surface reaction NH3(ads) + O(ads) → NH2(ads) + OH(ads) on Mo(321) by harmonic transition-state theory on RPBE//rev-vdW-DF2 -> lg(k_rev/s⁻¹) at 300 °C, site-normalised, unit coverages 3.2
dissociation of adsorbed TiBr3 into adsorbed TiBr2 and adsorbed Br on the Si-terminated (021) surface of C49-TiSi2 (indexed with a < c < b) by harmonic transition-state theory on optB88-vdW//rev-vdW-DF2 (remark: the same calculation in rev-vdW-DF2 missed its lab check on barriers) -> lg(k_rev/s⁻¹) at 300 °C, site-normalised, unit coverages 6.8
decomposition of adsorbed RuH(PF3) to adsorbed RuH and adsorbed PF3 on the Ru(0001) surface by harmonic transition-state theory on RPBE//rev-vdW-DF2 (remark: the barrier may be far too high, as the path may not begin at the reactant's lowest pose; the path may not begin at the reactant's pose; the saddle is mainly another motion than the bond's breaking) -> lg(k_rev/s⁻¹) at 300 °C, site-normalised, unit coverages 7.7
dissociation of adsorbed (CH3)3CN into adsorbed CH3C(CH2)(CH3)N and H on N-covered, Si-terminated tetragonal MoSi2(112) (7.3 N nm⁻²), 1.24 nm² surface supercell by harmonic transition-state theory on RPBE//rev-vdW-DF2 (remark: the surface itself rearranges; the layer rearranges into a higher form than its reference, and a lower one may exist; the layer has a lower arrangement that the search missed; may include a further rebuilding of the surface; may be too fast, as any rise to the separated fragments isn't counted) -> lg(k_rev/s⁻¹) at 300 °C, site-normalised, unit coverages -5.2